Calculated properties

Task: estimate the DFT (PBEsol) result for P on B's site in cubic BAs [F-43m] (charge +1, 1 unpaired electron) (remark: rough, as its electronic state depends on the k-points).
Answer: smallest eigenvalue of the on-site force-constant matrix of P 13.9 eV/Å², P self-force constant in the principal direction of intermediate stiffness 13.9 eV/Å² and maximum principal value of the onsite force-constant tensor Φ_ii of the phosphorus atom 15.3 eV/Å²

Q: What does DFT (r2SCAN) give for the P(i) defect in zinc-blende BN (charge +3)?
A: The smallest eigenvalue of the on-site force-constant matrix of P is 42.5 eV/Å², the P self-force constant in the principal direction of intermediate stiffness is 53.0 eV/Å² and the maximum principal value of the onsite force-constant tensor Φ_ii of the phosphorus atom is 53.0 eV/Å².

Q: What does DFT (PBEsol) give for P on Si's site in beta-Si3N4 [P63/m] (charge +1)?
A: The smallest eigenvalue of the on-site force-constant matrix of P is 39.9 eV/Å², the P self-force constant in the principal direction of intermediate stiffness is 44.0 eV/Å² and the maximum principal value of the onsite force-constant tensor Φ_ii of the phosphorus atom is 45.4 eV/Å².

Q: What does DFT (r2SCAN) give for the P(i) defect in 4H-CSi (4H polytype, charge +1)?
A: The smallest eigenvalue of the on-site force-constant matrix of P is 17.7 eV/Å², the P self-force constant in the principal direction of intermediate stiffness is 28.2 eV/Å² and the maximum principal value of the onsite force-constant tensor Φ_ii of the phosphorus atom is 42.5 eV/Å².